Simulation summary

| crystal | symmetry | case | functional | D(E) averaged from about 0.2 eV below to about 0.2 eV above E<sub>F</sub> [states/eV per atom] | avg. Fermi velocity v<sub>F</sub> [10⁵ m/s] |
|---|---|---|---|---|---|
| La<sub>2</sub>PdPt | No. 38 | at the lattice parameters of La<sub>2</sub>PdCu | HSEsol | 0.618 | 5.753 |